When Cr substituting for Ru in B20 RuGe (P213) (1 in 16) is calculated with AM05 (remark: doubtful: the moment doesn't fit the electron count, so bands are partly filled on this k-mesh), the net spin moment of the cell is 2.475 μB and the largest spin moment on one atom is 2.445 μB. We ran GGA-PBEsol on titanium-site bismuth (Bi_{Ti}) in ilmenite MgTiO3 (1 of 8 replaced) and found that its net spin moment of the cell is 1 μB and its largest spin moment on one atom is 0.156 μB. When the neutral zinc vacancy (V_{Zn}) in ordered Mg0.75Zn0.25O (C2/m, monoclinic) (simulation box of 32 atoms) is calculated with DFT-LDA (remark: doubtful), the net spin moment of the cell is 0.303 μB and the largest spin moment on one atom is 0.080 μB. When chlorine-site selenium (Se_{Cl}) in NaO2Cl (C2/c, monoclinic) (1 of 6 replaced) is calculated with GGA-PBEsol, the net spin moment of the cell is 1 μB and the largest spin moment on one atom is 0.164 μB. When manganese-site iron (Fe_{Mn}) in thortveitite-type Mn2P2O7 (1 of 8 replaced) is calculated with r2SCAN+rVV10 (remark: not the ground state), the net spin moment of the cell is 39 μB and the largest spin moment on one atom is 4.402 μB. When selenium-site arsenic (As_{Se}) (site 2 of 3) in ordered BaSe1.5S0.5 (P1, triclinic) (1 of 18 replaced) is calculated with GGA-PBEsol, the net spin moment of the cell is 1 μB and the largest spin moment on one atom is 0.236 μB. We ran HSE on a neutral N vacancy in MnWN2 (P63/mmc) (32-atom cell) (remark: doubtful) and found that its net spin moment of the cell is 35.01 μB. When molybdenum-site lithium (Li_{Mo}) (site 1 of 2) in α-NiMoO4 (C2/m, monoclinic) (1 of 4 replaced) is calculated with r²SCAN, the net spin moment of the cell is 7 μB and the largest spin moment on one atom is 1.626 μB. We ran OFR2 on Br substituting for O (site 3 of 4) in CaAl2O4 (P21/m) (1 in 16) and found that its net spin moment of the cell is 1 μB and its largest spin moment on one atom is 0.111 μB. We ran HSE12s on neutral antisite lanthanum on the copper sublattice (La_{Cu}) in A-site-ordered perovskite LaFe4Cu3O12 (simulation box of 40 atoms) (remark: doubtful) and found that its net spin moment of the cell is 30 μB and its largest spin moment on one atom is 4.075 μB. We ran vdW-DF2 on oxygen-site bromine (Br_{O}) (next to 3 V) in calcium vanadium oxide (CaV2O5) (P21/m, monoclinic) (1 of 20 replaced) and found that its net spin moment of the cell is 0.998 μB and its largest spin moment on one atom is 1.508 μB. When germanium-site aluminum (Al_{Ge}) in Sr3GeO5 (P-43m, cubic) (1 of 4 replaced) is calculated with DFT-LDA, the net spin moment of the cell is 1 μB and the largest spin moment on one atom is 0.177 μB. When P substituting for O (site 1 of 3) in BaGaTaO5 (C2/c) (1 in 20) is calculated with r2SCAN+D3(BJ)-ATM, the net spin moment of the cell is 1 μB and the largest spin moment on one atom is 0.523 μB. We ran HSE on sulfur-site arsenic (As_{S}) in radium strontium sulfide (RaSrS2) (R-3m, rhombohedral) (1 of 14 replaced) and found that its net spin moment of the cell is 1 μB and its largest spin moment on one atom is 0.344 μB. We ran HSEsol on Cr substituting for Cu in infinite-layer SrCuO2 (P4/mmm) (1 in 8) and found that its net spin moment of the cell is 5 μB and its largest spin moment on one atom is 3.054 μB. When neutral antisite silver on the selenium sublattice (Ag_{Se}) in silver gallium selenide (AgGaSe2) (P-4m2, tetragonal) (simulation box of 32 atoms) is calculated with DFT-LDA (remark: doubtful), the net spin moment of the cell is 0.001 μB and the largest spin moment on one atom is 0.000 μB. We ran GGA-PBEsol on C substituting for O in zircon-type ScVO4 (I41/amd) (1 in 24) and found that its net spin moment of the cell is 2.001 μB and its largest spin moment on one atom is 0.619 μB. When Cd substituting for Li in K5LiSb2 (R-3m) (1 in 4) is calculated with DFT-LDA (remark: doubtful), the net spin moment of the cell is 0.000 μB and the largest spin moment on one atom is 0.000 μB. When Sc substituting for Mo in 2H-MoTe2 (P63/mmc) (1 in 8) is calculated with TPSSh, the net spin moment of the cell is 1 μB and the largest spin moment on one atom is 0.176 μB. When silver-site nickel (Ni_{Ag}) in rubidium silver mercury selenide (RbAgHgSe2) (C2/m, monoclinic) (1 of 6 replaced) is calculated with GGA-PBEsol, the net spin moment of the cell is 1.091 μB and the largest spin moment on one atom is 0.702 μB. When vanadium-site nickel (Ni_{V}) in magnesium vanadium oxide (MgVO3) (Cmcm, orthorhombic) (doped with 16.7% nickel) is calculated with MS0, the net spin moment of the cell is 7 μB and the largest spin moment on one atom is 1.879 μB. We ran r2SCAN+D3(BJ) on zinc-site indium (In_{Zn}) (site 3 of 4) in ordered ZnS0.875Se0.125 (P-4m2, tetragonal) (doped with 6.25% indium) (remark: doubtful: the moment doesn't fit the electron count, so bands are partly filled on this k-mesh) and found that its net spin moment of the cell is 0.750 μB and its largest spin moment on one atom is 0.189 μB. When a neutral antimony interstitial (Sb_{i}) in ordered In0.75Al0.25P0.75Sb0.25 (Pm, monoclinic) (simulation box of 32 atoms) is calculated with MGGAC, the net spin moment of the cell is 1 μB and the largest spin moment on one atom is 0.207 μB. When the neutral arsenic vacancy (V_{As}) in NaScAs2O7 (C2, monoclinic) (simulation box of 33 atoms) is calculated with r²SCAN, the net spin moment of the cell is 1 μB and the largest spin moment on one atom is 0.380 μB. We ran r2SCAN+rVV10 on the neutral manganese vacancy (V_{Mn}) in manganese zinc oxide (MnZn2O3) (Cc, monoclinic) (simulation box of 36 atoms) and found that its net spin moment of the cell is 3 μB and its largest spin moment on one atom is 4.092 μB. When copper-site selenium (Se_{Cu}) in chalcopyrite CuBS2 (1 of 8 replaced) is calculated with DFT-LDA (remark: doubtful), the net spin moment of the cell is 0.124 μB and the largest spin moment on one atom is 0.068 μB. When the neutral germanium vacancy (V_{Ge}) in GeSiN2O (Pmm2, orthorhombic) (simulation box of 40 atoms) is calculated with r²SCAN, the net spin moment of the cell is 4 μB and the largest spin moment on one atom is 0.732 μB. When neutral antisite tin on the titanium sublattice (Sn_{Ti}) (site 2 of 2) in Ti2Sn3S8Se2 (P3m1, trigonal) (simulation box of 45 atoms) is calculated with HSE06+D3(BJ), the net spin moment of the cell is 0.000 μB and the largest spin moment on one atom is 0.000 μB. We ran AM05 on a neutral In vacancy (site 1 of 2) in In2Ga5AlP8 (P3m1) (48-atom cell) (remark: doubtful: the moment doesn't fit the electron count, so bands are partly filled on this k-mesh) and found that its net spin moment of the cell is 0.554 μB and its largest spin moment on one atom is 0.083 μB. We ran GGA-PBEsol on Ba substituting for Cs in Cs2CoS2F (P-3m1) (1 in 8) and found that its net spin moment of the cell is 0.999 μB and its largest spin moment on one atom is 0.536 μB. We ran vdW-DF2 on the neutral hafnium vacancy (V_{Hf}) in chromium titanium hafnium nitride (CrTiHfN3) (P3m1, trigonal) (simulation box of 24 atoms) (remark: not the ground state; doubtful) and found that its net spin moment of the cell is 9.982 μB. When tungsten-site titanium (Ti_{W}) in hexagonal WO3 (P6/mmm, hexagonal) (doped with 16.7% titanium) is calculated with WC, the net spin moment of the cell is 0.001 μB and the largest spin moment on one atom is 0.000 μB.